DFT results

Compound  Method  Remark  log10(kf/s⁻¹) at 200 °C  log10(kf/s⁻¹) at 300 °C  log10(kf/s⁻¹) at 400 °C  log10 kb (s⁻¹ per site, unit coverages) at 300 °C
CH₃CHCHC(ads) → CH₂CHCHC(ads) + H(ads) on the Ru(0001) surface  harmonic transition-state theory on rev-vdW-DF2  this method missed its lab check on barriers  9.7  10.2  10.5  6.0
splitting of chemisorbed Mo(PF₂) into a molybdenum adatom and adsorbed PF₂ on Mo(110)  harmonic transition-state theory on RPBE//rev-vdW-DF2  the saddle has no imaginary mode on a rigid slab  10.0  10.4  10.6  9.6